First-principles data

r2SCAN+U gives monoclinic Rb4U3Si4O17 (#12) a volume of 17.4 Å³ per atom.
r2SCAN predicts that tetragonal CrFe3Rh12 intermetallic (#123) has a states at the Fermi level per eV per atom of its element (Cr 3d) of 0.83, a states at the Fermi level per eV per atom of its element (Fe 3d) of 0.44 and a states at the Fermi level per eV per atom of its element (Rh 4d) of 0.82.
r2SCAN gives rhombohedral Mg3Si9B36C (#160) an electron mass (in the ab plane) of 0.47 m_e and an electron mass (along c) of 0.36 m_e.
r2SCAN gives TaV2Al4 (I4/mmm) a states at the Fermi level of 0.56 per eV per atom.